First-principles data

ordered W0.75Mo0.25Se3 (space group P4, No. 75) / r²SCAN / mean electron mass 0.84 m_e
RuSbS (space group P21/c, No. 14), under uniaxial strain of +1.5% in the [010] direction / GLLB-SC / mean electron mass 1.55 m_e
Sc2InBN4 (space group P2/m) / r²SCAN / mean electron mass 0.33 m_e
Sr2HfTiO6 (space group Amm2), +2.4% uniaxial strain along [100] / GGA-PBEsol / mean electron mass 2.13 m_e
SrCu2S2 (space group I4/mmm, No. 139) / GGA-PBEsol / mean electron mass 0.26 m_e
WMo3O12 (space group Pm) / r²SCAN+rVV10 / mean electron mass 0.88 m_e
ScGaAl4N6 (space group Cm) / rev-vdW-DF2 / mean electron mass 0.31 m_e
CaPbTi2O6 (space group Pmm2) / r²SCAN (remark: doubtful) / mean electron mass 1.04 m_e
ordered Hf0.5Ti0.5O2 (space group I-4m2, No. 119), (001) in-plane biaxial strain of +2.4% / DFT-LDA / mean electron mass 0.72 m_e
CaCrO4 (space group I41/amd), +1.5% biaxial strain in the (001) plane / GGA-PBE / mean electron mass 1.44 m_e
KLaTi2O6 (space group Fm-3m) / GGA-PBE / mean electron mass 0.59 m_e
Ba2Au3Sc3O8 (space group R32, No. 155) / GGA-PBE / mean electron mass 0.63 m_e